Simulation summary

Task: estimate the PET-OMAD-S (machine-learned potential) result for monoclinic CuAu₂Ag₆Sn₃ intermetallic (#12) (remark: doubtful: the cell and its end members may not have kept one structure).
Answer: energy of mixing from AuAg2Sn and CuAg2Sn in the P4/mmm structure 3.642 meV/atom